DFT results

Crystal  Space group  System  Method  Remark  b(⁹¹Zr) (axial hf coupling, A∥ = a + 2b) [MHz]
monoclinic ZrO$_{2}$  -  La-on-Zr substitution adjacent to a Nb-on-Zr substitution, charge +1, spin 1/2, about C1 symmetry, nucleus: Zr with 7 O at 2.01 to 2.50 Å, 2.21 Å from the atom with the most spin  r2SCAN on HSE06 geometries  a lower, rearranged state exists; the isotropic part lacks core polarization; in a test radical the isotropic part was over 25% off the all-electron value  -1.09
HfZrO$_{4}$  Pc, No. 7  Mg-on-Hf substitution adjacent to an O monovacancy, polar orthorhombic phase, Hf and Zr in alternate (001) planes, charge +1, spin 1/2, on the O site with 2 Hf and 1 Zr at a mean 2.11 Å, about C1 symmetry, nucleus: Zr with 7 O at 2.10 to 2.22 Å, 2.15 Å from the atom with the most spin  DD-PBE0 on HSE06 geometries  this charge is never the stable one; the isotropic part lacks core polarization  0.52